Computed values

MACE-MPA-0+D3(BJ) (machine-learned potential) predicts that the mercury oxide HgO (P3_221) has a formation energy of -0.46 eV/atom. In the lab, it shows a formation enthalpy of -90.5 kJ/mol (yellow, hexagonal).
SevenNet-0 (machine-learned potential) gives the barium iron zirconium oxide BaFe2ZrO6 (R3) a bulk modulus of 120 GPa.
DFT-PBE predicts that Nb2CN (R-3m) has a density of 7.912 g/cm³ and a mean distance to the nearest neighbour of 2.205 Å.
r2SCAN+rVV10 predicts that the Cr-Ga-Bi compound Cr6GaBi (P-6m2) has a magnetic moment of 0.21 μB/atom.